| formula | symmetry | case | method | result |
|---|---|---|---|---|
| trigonal ZnPbSeTe | No. 156 | fixed PbCdSeTe cell | DFT-PBE | mean nearest-neighbour (NN) spacing 2.733 Å; Zn-site bond length averaged over the 4 nearest neighbours 2.774 Å |
| hexagonal AuK$_{5}$As$_{2}$ | No. 194 | (10$\bar{1}$0) biaxial strain, ε$_{∥}$ = +1.6%, ε$_{⊥}$ = 0 | DFT-PBEsol | mean nearest-neighbour (NN) spacing 3.009 Å; minimum first-shell coordination distance d$_{min}$ of As 2.484 Å; distance from arsenic to the furthest atom in its first coordination sphere 2.484 Å |
| rhombohedral ordered Ge$_{0.125}$Si$_{0.875}$C | No. 160 | -3% strain along the [0001] axis, no transverse cell relaxation | DFT-PBE | mean nearest-neighbour (NN) spacing 1.865 Å; minimum first-shell coordination distance d$_{min}$ of Ge 1.920 Å; distance from germanium to the furthest atom in its first coordination sphere 1.958 Å |
| Ge$_{2}$WCrTe$_{6}$ | - | nanosheet, +2.4% in-plane biaxial strain | DFT-PBEsol | mean nearest-neighbour (NN) spacing 2.611 Å; out-of-plane distance between the outermost atoms 3.342 Å; minimum first-shell coordination distance d$_{min}$ of W 2.772 Å; distance from tungsten to the furthest atom in its first coordination sphere 2.772 Å |
| cubic Co$_{7}$Ti$_{4}$Ge$_{6}$ | No. 229 | [110], [001] shear strain component = +6.75% | DFT-PBEsol | mean nearest-neighbour (NN) spacing 2.395 Å; minimum first-shell coordination distance d$_{min}$ of Ti 2.605 Å; distance from titanium to the furthest atom in its first coordination sphere 2.803 Å |
| ScGa3O6 | R3 | +2.25% uniaxial strain along [11-20], other dimensions held | DFT-PBE | mean nearest-neighbour (NN) spacing 1.974 Å; minimum first-shell coordination distance d$_{min}$ of Ga 1.950 Å; distance from gallium to the furthest atom in its first coordination sphere 2.185 Å |
| 1T-platinum disulfide | - | fixed PtSe$_{2}$ cell | PBE+D3(BJ) | mean nearest-neighbour (NN) spacing 2.449 Å; S-site bond length averaged over the 3 nearest neighbours 2.449 Å |
| SnHfSe$_{2}$Te$_{2}$ | - | nanosheet | DFT-PBE | mean nearest-neighbour (NN) spacing 2.768 Å; out-of-plane distance between the outermost atoms 3.713 Å; lattice parameter a 3.860 Å; b-axis lattice constant 6.976 Å; Sn-site bond length averaged over the 6 nearest neighbours 2.856 Å |
| cubic Al$_{2}$Sr | No. 227 | fixed CaAl$_{2}$ cell | DFT-PBEsol | mean nearest-neighbour (NN) spacing 2.972 Å; Sr-site bond length averaged over the 16 nearest neighbours 3.332 Å |
| orthorhombic Sn$_{3}$Cu$_{12}$Sb | No. 25 | fixed Ag$_{12}$Sn$_{3}$Sb cell | DFT-PBEsol | mean nearest-neighbour (NN) spacing 2.609 Å; Cu-site bond length averaged over the 12 nearest neighbours 2.956 Å |
| Cu2O | Pn-3m | +1.5% uniaxial strain along [001], other dimensions held | DFT-PBE | mean nearest-neighbour (NN) spacing 1.881 Å; minimum first-shell coordination distance d$_{min}$ of O 1.881 Å; distance from oxygen to the furthest atom in its first coordination sphere 1.881 Å |
| In3GaN4 | C2/m | +1.6% biaxial strain in the (001) plane, other dimensions held | DFT-PBEsol | mean nearest-neighbour (NN) spacing 2.205 Å; minimum first-shell coordination distance d$_{min}$ of Ga 2.110 Å; distance from gallium to the furthest atom in its first coordination sphere 2.329 Å |
| TiSnSi2O8 | C2 | on the lattice of SnSi2GeO8 | DFT (r2SCAN) | mean nearest-neighbour (NN) spacing 1.666 Å; Ti-site bond length averaged over the 4 nearest neighbours 1.808 Å |
| Au | Fm-3m | -2.25% biaxial strain in the (001) plane, other dimensions held | DFT-PBEsol | mean nearest-neighbour (NN) spacing 2.821 Å; minimum first-shell coordination distance d$_{min}$ of Au 2.821 Å; distance from gold to the furthest atom in its first coordination sphere 2.854 Å |
| hexagonal PbRh | No. 194 | fixed RhSn cell | DFT-PBE | mean nearest-neighbour (NN) spacing 2.701 Å; Pb-site bond length averaged over the 6 nearest neighbours 2.701 Å |
| rhombohedral Ni$_{3}$Cr | No. 166 | (0001) biaxial strain, ε$_{∥}$ = -3.6%, ε$_{⊥}$ = 0 | DFT-PBE | mean nearest-neighbour (NN) spacing 2.400 Å; minimum first-shell coordination distance d$_{min}$ of Ni 2.400 Å; distance from nickel to the furthest atom in its first coordination sphere 2.478 Å |
| orthorhombic ScLa$_{3}$ | No. 44 | +2.4% strain along the [010] axis, no transverse cell relaxation | DFT (r2SCAN) | mean nearest-neighbour (NN) spacing 3.520 Å; minimum first-shell coordination distance d$_{min}$ of Sc 3.499 Å; distance from scandium to the furthest atom in its first coordination sphere 3.891 Å |
| cubic PtRu$_{3}$ | No. 221 | fixed Fe$_{3}$Pt cell | DFT-PBEsol | mean nearest-neighbour (NN) spacing 2.597 Å; Ru-site bond length averaged over the 12 nearest neighbours 2.597 Å |
| monoclinic Sn$_{5}$Si$_{2}$C$_{3}$ | No. 8 | fixed Ge$_{5}$Si$_{2}$C$_{3}$ cell | DFT-PBEsol | mean nearest-neighbour (NN) spacing 2.030 Å; mean first-shell distance ⟨R⟩ for the Sn site 2.506 Å |
| monoclinic Cd$_{2}$Au$_{3}$Pd$_{2}$Si$_{3}$ | No. 10 | fixed Pd$_{2}$Au$_{3}$In$_{2}$Si$_{3}$ cell | DFT-PBEsol | mean nearest-neighbour (NN) spacing 2.580 Å; Cd-site bond length averaged over the 10 nearest neighbours 2.951 Å |
| Pt5RuGe2Si | Pm | +2% biaxial strain in the (100) plane, other dimensions held | DFT-PBE | mean nearest-neighbour (NN) spacing 2.458 Å; minimum first-shell coordination distance d$_{min}$ of Si 2.365 Å; distance from silicon to the furthest atom in its first coordination sphere 2.586 Å |
| NaBiO3 | R3c | on the lattice of NaNbO3 | DFT-PBEsol | mean nearest-neighbour (NN) spacing 2.066 Å; Bi-site bond length averaged over the 6 nearest neighbours 2.071 Å |
| monoclinic aluminium sulfide | No. 9 | fixed Ga$_{2}$S$_{3}$ cell | DFT-PBEsol | mean nearest-neighbour (NN) spacing 2.226 Å; Al-site bond length averaged over the 4 nearest neighbours 2.271 Å |
| orthorhombic AlGaInN$_{3}$ | No. 44 | (001) biaxial strain, ε$_{∥}$ = +3.6%, ε$_{⊥}$ = 0 | DFT-PBEsol | mean nearest-neighbour (NN) spacing 2.013 Å; minimum first-shell coordination distance d$_{min}$ of N 1.960 Å; distance from nitrogen to the furthest atom in its first coordination sphere 2.181 Å |
| trigonal Al$_{3}$P$_{2}$As | No. 156 | +1.5% strain along the [1$\bar{1}$00] axis, no transverse cell relaxation | DFT-PBE | mean nearest-neighbour (NN) spacing 2.414 Å; minimum first-shell coordination distance d$_{min}$ of As 2.449 Å; distance from arsenic to the furthest atom in its first coordination sphere 2.491 Å |
| orthorhombic iron(II) selenide | No. 67 | (001) biaxial strain, ε$_{∥}$ = +1.5%, ε$_{⊥}$ = 0 | rev-vdW-DF2 | mean nearest-neighbour (NN) spacing 2.337 Å; minimum first-shell coordination distance d$_{min}$ of Fe 2.337 Å; distance from iron to the furthest atom in its first coordination sphere 2.629 Å |
| 1T-tin disulfide | - | [11$\bar{2}$0], [1$\bar{1}$00] shear strain component = +4.5% | PBE+D3(BJ) | mean nearest-neighbour (NN) spacing 2.553 Å; minimum first-shell coordination distance d$_{min}$ of S 2.553 Å; distance from sulfur to the furthest atom in its first coordination sphere 2.613 Å |
| rhombohedral ScB$_{4}$N$_{5}$ | No. 160 | fixed AlB$_{4}$N$_{5}$ cell | DFT-PBE | mean nearest-neighbour (NN) spacing 1.551 Å; Sc-site bond length averaged over the 4 nearest neighbours 1.931 Å |
| YAlPAs | R3m | on the lattice of InAlPAs | DFT (LDA) | mean nearest-neighbour (NN) spacing 2.431 Å; Y-site bond length averaged over the 4 nearest neighbours 2.613 Å |
| P2S3 | P21/c | on the lattice of P2Se3 | PBE+D3(BJ) | mean nearest-neighbour (NN) spacing 2.145 Å; S-site bond length averaged over the 2 nearest neighbours 2.161 Å |
| tetragonal aluminum niobate | No. 115 | fixed TiNbO$_{4}$ cell | DFT-PBEsol | mean nearest-neighbour (NN) spacing 1.925 Å; Al-site bond length averaged over the 4 nearest neighbours 1.928 Å |
| stannite-type ZnCu$_{2}$SiTe$_{4}$ | - | fixed Cu$_{2}$CdSiTe$_{4}$ cell | DFT-PBEsol | mean nearest-neighbour (NN) spacing 2.594 Å; Zn-site bond length averaged over the 4 nearest neighbours 2.711 Å |